Computed values

| formula | space group | functional | result |
|---|---|---|---|
| SnTi2PbO6 | Fm-3m, no. 225 | PBEsol | calculated smallest valence-to-conduction band gap at the same k-point 1.225 eV |
| TiSi5C6 | P3m1, no. 156 | PBE | static dielectric constant κ 13 |